Simulation summary

bare Ge(100) slab with p(2×2) dimer buckling, surface Ge atom (bonded to 3 Ge, and to Si of the adsorbate; 0.5 Å below the adsorbate-free surface's top heavy atom) beside reacted SiHCl3 (split into Cl2HSi (on Ge) and Cl (on Ge)), θ = 0.78 nm⁻²
functional: HSE06 ΔSCF on r2SCAN+rVV10 geometries
remark: its lab check passed, but had no case like this; a 3p hole stands in for the 3d one; other products may be lower
core-level Ge 3d5/2 binding energy (from the vacuum level of the adsorbate-free surface, calibrated to one measured line): 33.96 eV
core-level Ge 3d5/2 binding-energy shift (relative to the substrate's own line): 0.14 eV

H/Si0.5Ge0.5(100)-(2×1) with two H per dimer, one on each atom, surface Ge atom (bonded to H and 2 Ge, and to Al of the adsorbate; 0.2 Å above the adsorbate-free surface's top heavy atom) beside reacted AlMe2(OiPr) (inserted into a surface Ge-Si bond), θ = 0.82 nm⁻²
functional: PBEsol ΔSCF on r2SCAN+rVV10 geometries
remark: its lab check passed, but had no case like this; one random arrangement of the alloy; a 3p hole stands in for the 3d one; other products may be lower
core-level Ge 3d5/2 binding energy (from the vacuum level of the adsorbate-free surface, calibrated to one measured line): 33.43 eV
core-level Ge 3d5/2 binding-energy shift (relative to the substrate's own line): -0.25 eV